{"compound": "BaMoO4", "space_group": "P21/m", "system": "(001) surface, 22.4 Å thin film", "method": "DFT-PBEsol", "electron affinity [eV]": 1.67}
{"compound": "D019 Ti3Sn", "method": "rev-vdW-DF2", "density of states within about 0.4 eV of the Fermi level [states/eV per atom]": 1.266}